First-principles data

r2SCAN+rVV10 predicts that an N atom (in C12H31MoN4; bonded to 2 C and Mo; accepting an H bond from O) of reacted Mo(NtBu)2(NMe2)2 (turned into C12H31MoN4 (with H from the slab, on O)) on am-Al2O3 with a surface OH concentration of 7.2 per nm² (adsorbate coverage of 0.45 per nm²) (remark: one small patch, and a learned potential made the glass; the surface is metastable, as it has a lower form; other products may be lower) has a N–C bond length of 1.46 Å, a N–Mo bond length of 2.03 Å, an accepted H-bond length (H···acceptor, O donor) of 1.97 Å and a height z (z = 0 at the top heavy atom of the adsorbate-free surface) of 0.9 Å.
PBE0-D3(BJ) on r2SCAN+rVV10 geometries gives the reaction W-O + NH3 → W-NH2 + H-O of one molecule with one W-O bond in WO3 in non-crystalline form (representative 1.69 Å W–O bond, attacked W with 6 O neighbours, leaving O with 1 W neighbours) (remark: barely checked against measurements; a learned potential made the glass; other bonds change too; its cells are open ones, with large voids; probably about 0.2 eV too low, to judge by coupled cluster on molecules; the search is unsure in glasses with a metal; includes the molecule's move from another atom, where it may react more easily; the attacked bond doesn't fully break) a barrier to reaction from the molecule's energetically most favourable state beside the bond of 2.27 eV.
harmonic transition-state theory on r2SCAN+rVV10//rev-vdW-DF2 predicts that the reaction Co(tmeda)* → Co* + tmeda* on Si-terminated CoSi2(111) precovered with 2.7 Co per nm² (1.12 nm² cell, tmeda: tetramethylethylenediamine) (remark: the same calculation in rev-vdW-DF2 missed its lab check on clean surfaces' barriers; may include the slab's own magnetism; the barrier may be far too high, as the path may not begin at the reactant's lowest pose; the barrier may be far too high, as the top wasn't joined to the reactant; no saddle, as the path falls straight to the products) has a 200 °C forward rate constant, log10(k/s⁻¹) of 2.0, a 300 °C forward rate constant, log10(k/s⁻¹) of 4.0, a 400 °C forward rate constant, log10(k/s⁻¹) of 5.4 and a log10 k_b (s⁻¹ per site, unit coverages) at 300 °C of 4.2.
ωB97M-V//r2SCAN+rVV10 gives the etch reaction SnF4(s) + 2 Hacnac(g) → SnF2(acnac)2(g) + 2 HF(g) (acnac = 4-iminopent-2-en-2-olate) of bulk SnF4 (I4/mmm) (remark: only r2SCAN+rVV10 has a lab check's verdict) an overall reaction energy per atom removed of 0.84 eV.
rev-vdW-DF2 predicts that an ordered monolayer of the thiol C4H10S (R-SH → RS* + H*, R = butyl, H* on a surface anion) on adsorbate-free rutile-type GeO2(110) (remark: not checked against measurements; sensitive to the slab's thickness; a small difference, which magnifies errors; at one density or more, not every molecule is bonded to the surface; at one density or more, protons moved, so the layer isn't quite the equation's product) has a differential reaction energy per molecule from 3.74 to 4.20 molecules/nm² (negative = favorable) of -0.9 eV.
RPBE//r2SCAN+rVV10 predicts that the etch step (*Si)2(*SiCl)Si• + Cl2(g) → (*Si)2(*SiCl)SiCl + Cl(g) (the dangling bond taking Cl from Cl2) on chlorine-passivated Si(100)-2×1 surface with one chlorine atom on each dimer atom (lateral cell size: 1.18 nm²) (remark: not checked against measurements; without the halogen atom's spin-orbit coupling) has an E_ads = E(surface + reactant) − E(surface) − E(reactant) of 0.21 eV and a net energy change from isolated reactants to isolated products of -1.17 eV.
r2SCAN with semicore states gives an O atom (bonded to 2 In and 2 Ga at 1.92 to 2.29 Å) in amorphous In-Ga oxide (In:Ga = 1:2) (defect-free, quenched sample 7) (remark: such values missed their lab check; a learned potential made the glass) a C_Q (e²qQ/h) of ¹⁷O of 1.45 MHz.
G0W0@ωB97X-D3(BJ)//ωB97X-D3(BJ) predicts that gaseous AgCl(N2) (name: chloro(dinitrogen)silver) (remark: not checked against measurements) has an E_B of occupied level 1 (numbered from the HOMO, degenerate levels grouped) of 9.8 eV, an E_B of occupied level 2 (numbered from the HOMO, degenerate levels grouped) of 10.2 eV, an E_B of occupied level 3 (numbered from the HOMO, degenerate levels grouped) of 13.0 eV, an E_B of occupied level 4 (numbered from the HOMO, degenerate levels grouped) of 13.1 eV, an E_B of occupied level 5 (numbered from the HOMO, degenerate levels grouped) of 17.9 eV and an E_B of occupied level 6 (numbered from the HOMO, degenerate levels grouped) of 18.6 eV.
DD-RSH-CAM gives Be on Mg's site in MgAl2O4 spinel (Fd-3m) (remark: the carriers may be the host's own; a charge may not be stable; the host's gap may be too wide) a (+/2+) level relative to the valence band maximum of 1.58 eV and a (+/2+) level's depth below the conduction band minimum of 7.66 eV.
HSE06+D3(BJ) predicts that Mo on Al's site near the interface of amorphous Al2O3 on monolayer MoS2 (2.9 Å into the amorphous Al2O3 from interface 1, at a site bonded to 4 O, Fermi level at the VBM of monolayer MoS2, against bcc Mo and fcc Al) (remark: one site in one model; a hybrid's energy for a metal is a doubtful reference; not checked against measurements) has an E^f (q = +3) of 1.24 eV and an E^f (q = +2) of 1.16 eV.
B3LYP-D4/C-PCM with no outer waters gives aqueous [WCl2(OH)4]²⁻ (octahedral, triplet) a maximum harmonic frequency ω_max of 3772 cm⁻¹.
rev-vdW-DF2 gives C2H2 adsorbed on Ru/Si-terminated CsCl-type RuSi(110) precovered with 9.3 SiCl per nm² (0.97 nm² cell) (remark: the surface itself rearranges; the layer rearranges into a lower form than its reference; the layer has a lower arrangement that the search missed) a shortest adsorbate-to-substrate C–Si bond distance of 1.87 Å, a shortest adsorbate-to-substrate C–Ru bond distance of 2.23 Å, a length of the longest C-H bond within the adsorbed species of 1.11 Å and an adsorbate C–C bond length of 1.46 Å.
r2SCAN+rVV10 gives the band of the antisymmetric deformation of CH3 bonded to N (8 modes per cell) at the reacting site after the step O-SiMe3* + SiH(NMe2)3 → O-SiH(NMe2)2* + SiMe3(NMe2) (earlier: SiMe3(NMe2) binds at O-H and loses NMe2 as HNMe2) on (101)-oriented alpha-cristobalite SiO2 with 4.9 Q3 Si-OH surface sites per nm² (slab model with a cell area of 1.6 nm²) (remark: such values missed their lab check in r2SCAN+rVV10; the product may have lower forms) a lower end of the band's harmonic frequency range of 1462 cm⁻¹ and a position of the band's highest-lying mode in the harmonic approximation of 1522 cm⁻¹.
DD-r2SCAN + one-dimensional multiphonon theory with HSE06 coupling gives Ga-site Au (Au_{Ga}) in CuAu-I ordered In0.5Ga0.5As (spin state with total moment 0 μB for defect charge 0 and 1 μB for defect charge -1) (remark: the spin is unsure; other routes probably dominate; depends on where the coupling is taken; such values missed their lab check badly, and real capture can be far faster) a σ_n(T = 300 K) for direct multiphonon capture of an electron at a defect of charge 0 of 1.4e-20 cm².
r2SCAN predicts that Ru substituting for Al at the Σ7 (321)[-111] symmetric tilt grain boundary in CsCl-type NiAl (Al-site substitution at the loosest site, GB area per solute 0.92 nm²) (remark: not checked against measurements) has a solute binding energy relative to a substitutional site in bulk NiAl, negative if bound of -0.62 eV.
r2SCAN gives C_{i} migration in Al3Ru2 (I4/mmm) (remark: not checked against measurements) an E_m (3D diffusion, without ZPE) of 1.94 eV and a 3D migration energy barrier E_m with zero-point correction of 1.92 eV.
r2SCAN+rVV10 gives the ligand transfer O* + SiF4 → O-SiF3* + F*, which hands F to a top Zr atom (originally bonded to 6 O) on bare monoclinic ZrO2(-111) (1.33 nm² cell) (remark: not checked against measurements; a higher saddle may lie on the way; the saddle covers only a later part of the step; the saddle covers only part of the step) a barrier height for the reverse reaction of 0.24 eV.
LAK on r2SCAN geometries predicts that an In atom (bonded to 5 O; 2.43 Å from the defect) at an O vacancy (charge +2; the missing O was bonded to 3 In and 1 Zn; nearest metals Zn at 2.1 Å, In at 2.4 Å, In at 2.5 Å, In at 3.0 Å and Zn at 3.7 Å) in amorphous In-Zn oxide (In:Zn = 2:1) (remark: such values missed their lab check, which had only other elements; a learned potential made the glass; includes a lasting rearrangement of the glass) has a ¹¹⁵In quadrupolar coupling constant C_Q of 293 MHz.
r2SCAN predicts that a Zn atom (bonded to 3 O; to 4 O without the defect; 1.86 Å from the defect) at an O vacancy (charge +2; the missing O was bonded to 4 Zn; nearest metals Zn at 1.6 Å, Zn at 1.9 Å, Zn at 2.2 Å, Zn at 2.5 Å and Zn at 3.1 Å) in a-GaZnO (Ga:Zn = 1:5) (remark: not checked against measurements; a learned potential made the glass; includes a lasting rearrangement of the glass; without the cell's charged background, about 0.2 eV higher per unit of positive charge; with the core hole its sign may differ) has an initial-state Zn 1s core-level shift (CLS) from the mean Zn binding energy in the defect-free film of 0.35 eV and an initial-state Zn 1s core-level binding energy shift relative to the same atom in the defect-free structure of 0.22 eV.
r2SCAN predicts that a Si–C defect pair (Si_{Ga}–C_{As}) in gallium arsenide (charge 0, C3v symmetry, local vibrational mode: the 4th highest of 4) has a ²⁸Si→³⁰Si isotope shift of the harmonic frequency for the defect's Si atom of -6.9 cm⁻¹ and a harmonic vibrational frequency shift on substituting ¹³C for the defect's ¹²C of -1.6 cm⁻¹.
r2SCAN predicts that an O atom (bonded to 2 In and 1 Zn; 3.19 Å from the defect) at interstitial H (charge -1; as a hydroxyl; nearest metals Zn at 2.6 Å, Zn at 2.7 Å, In at 3.0 Å, Ga at 3.5 Å and In at 3.8 Å) in amorphous InGaZnO4 with a low mass density of 4.75 g cm⁻³ (remark: not checked against measurements; a learned potential made the glass; the structure isn't a minimum in HSE06; metals trap two of the electrons, and in HSE06 such forms are almost never as stable as charge +1; includes a lasting rearrangement of the glass; without the cell's charged background, about 0.2 eV higher per unit of positive charge; with the core hole its sign may differ) has an initial-state O 1s core-level shift (CLS) from the mean O binding energy in the defect-free film of -0.17 eV and an initial-state O 1s core-level binding energy shift relative to the same atom in the defect-free structure of 0.21 eV.
ωB97M-V/C-PCM//B3LYP-D4 gives the aqueous cleavage of the Si-C bond of SiF3-CH=CH2 (a cluster model of a low-k film, as made or after a plasma) by HF (3 further explicit waters, etchant at 1 mol/L, associative path) (remark: this method missed its lab check; the change with temperature is unreliable) a log10 of the reaction rate per bond in 1/s from the Eyring equation at 80 °C with 1 M etchant of -5.5.
r2SCAN on HSE06 geometries predicts that interstitial Rh (Rh_{i}) in beta-silicon nitride (charge 0, spin 1/2, about C1 symmetry, nucleus: N with 3 Si at 1.75 Å, 2.58 Å from the atom with the most spin) has a ¹⁴N NQCC of -1.58 MHz and a Voronoi spin population of the atom of 0.032 electrons.
r2SCAN+rVV10 on rescaled r2SCAN geometries gives one N atom captured by the Hf monovacancy in hafnium diboride (P6/mmm) (nearest neighbors of N: 2 B) (remark: not checked against measurements) an E_b of interstitial N to the vacancy (no ZPE, E_b > 0 for attraction) of 1.09 eV and a trapping energy of interstitial nitrogen at the vacancy (positive if trapping is favourable, including r2SCAN zero-point energy) of 1.11 eV.
r2SCAN gives O_i at the Si-terminated core of the Lomer dislocation in silicon carbide (F-43m) (Burgers vector 1/2⟨110⟩, line along ⟨110⟩, glide plane (001), core structure: 5/7 ring, one defect per 12.3 Å of line) (remark: this method missed its lab check in Si; the crystal between the cell's cores is strongly sheared) a binding energy to the dislocation in charge state 0 (positive = attractive) of 4.59 eV.
DD-r2SCAN predicts that N-site P (P_{N}) in aluminum nitride (spin state with total moment 0 μB for defect charge +4 and 1 μB for defect charge +3) (remark: it has rearranged away from the named sites; the same atoms are lower as another defect; an unsure charge correction) has a generalized coordinate change ΔQ, charge states +4/+3 of 5.11 amu^½ Å and a largest shift in atomic position between the relaxed +4 and +3 charge states of 0.73 Å.
HSE06 gives Ru on Ti's site in tetragonal SrTiO3 (I4/mcm) (net spin 2 μB at charge +2 and 3 μB at charge +1) (remark: depends on the cell's size; may include a distortion of the host itself) a generalized coordinate change ΔQ, charge states +2/+1 of 1.59 amu^½ Å and a largest shift in atomic position between the relaxed +2 and +1 charge states of 0.08 Å.
RPBE on r2SCAN geometries predicts that Na_Nb substitutional defect in amorphous Ni60Nb40 (unweighted average over sites) (remark: not checked against measurements; a learned potential made the glass; only 2 sites gave a value) has an E_sub (vs. bulk Na and bulk Nb) of 2.16 eV.
r2SCAN+rVV10 predicts that the reaction Ga* + Cl* + HNMe2(g) → Ga(NMe2)* + HCl(g) at a top Ga atom (originally bonded to 3 N and 2 Cl) on GaN(0001) with three Cl for every four top Ga atoms (in-plane supercell area: 1.05 nm2) (remark: not checked against measurements; the polar slab has an unscreened field) has a reaction energy ΔE for taking up the ligand of 1.24 eV.
HSE06 ΔSCF on r2SCAN+rVV10 geometries gives a surface Hf atom (bonded to 5 O and F, and to C of the adsorbate; 3.3 Å below the adsorbate-free surface's top heavy atom) beside intact adsorbed GaMe3 on amorphous HfO2 with 6.7 F per nm² (coverage 0.84 per nm²) (remark: its lab check passed, but had no case like this; one small patch, and a learned potential made the glass; the surface is metastable, as it has a lower form; its calibration, in a metal, may not carry over; less sure for a transition metal in a compound) a Hf 4f7/2 core ionization energy (relative to the vacuum level of the surface with no adsorbate, calibrated using one experimental peak) of 22.71 eV.
HSE06 on r2SCAN geometries predicts that a Ga atom (bonded to 4 O; 3.83 Å from the defect) at an O vacancy holding one H (charge +1; as H on metal; the missing O was bonded to 3 Ga; nearest metals Ga at 1.7 Å, Ga at 1.9 Å, Ga at 2.3 Å, Ga at 3.0 Å and Ga at 3.7 Å) in am-Ga2O3 (remark: such values missed their lab check; a learned potential made the glass) has a ⁷¹Ga QCC (C_Q) of -15.2 MHz.
ωB97M-V/C-PCM//B3LYP-D4 predicts that the aqueous hydrolysis by water of the Hf-O bond in the hafnium silicate cluster model HfF3-OSi(OH)3 (hydrolysis in pure water, 3 additional explicit water molecules) (remark: this method missed its lab check; includes the metal's uptake of water; the metal may hold too few waters; forms with a further bridge, which can be much lower, were left out) has a relative Gibbs free energy of the Hf–O cleavage TS at 25 °C (separated reactants = 0) of -69.9 kJ/mol.